DFT results

RhAuCu$_4$ intermetallic in Pmmm, orthorhombic, biaxially strained by +3% in the (001) plane, cell otherwise fixed by optPBE-vdW → electronic density of states near the Fermi level (within about 0.2 eV) 0.755 states/eV per atom
GaAsO3 in R3m by LDA (remark: doubtful: the cell is unstable against strain in DFT) → elastic tensor component C$_{44}$ 12.00 GPa, Voigt-Reuss-Hill Poisson ratio ν$_{VRH}$ 0.405, longitudinal sound speed in the polycrystalline material 5.130 km/s, transverse elastic wave velocity in the polycrystal 2.053 km/s, Debye temperature from elastic wave velocities 302.8 K
B$_4$N$_3$Sb in Amm2, orthorhombic by HSE03 → computed VBM–CBM gap 0.0 eV
magnesium scandium telluride MgSc$_2$Te$_4$ in Ama2, orthorhombic by MACE-MPA-0 (machine-learned potential) → mean atomic volume 39 Å³ per atom